Fr3Cs3H2F4 (space group C2/m, No. 12) was studied in r2SCAN+D3(BJ)-ATM (remark: doubtful: it includes the strain energy of another functional's geometry), where its energy of mixing ΔE_mix (reference states: Fr3HF2 and Cs3HF2, both in space group P-3m1) equals 0.748 meV atom⁻¹.
Within N12, intermetallic Na2BaSrBi2 (space group P-4m2, No. 115) is found to have a hole effective mass (harmonic mean over directions) of 0.979 mₑ, a shear modulus (VRH average) of 9.29 GPa, an isotropic Young's modulus in the Voigt–Reuss–Hill (VRH) scheme of 24.19 GPa, a C11 of 32.86 GPa and a C12 of 15.44 GPa.
Within DFT-HSE06, V2MoCr (space group F-43m) is found to have an average volume per atom of 13.0 Å³ per atom.
Within DFT-PBEsol, intermetallic SrPt2Zn3 (space group P6/mmm, No. 191) (+1.12% shear, axes [11-20] and [1-100]) is found to have an electronic density of states near the Fermi level (within about 0.2 eV) of 0.346 states/eV per atom, a strain-induced change in total energy of 0.311 meV atom⁻¹ and a shear component of the stress tensor of 0.484 GPa.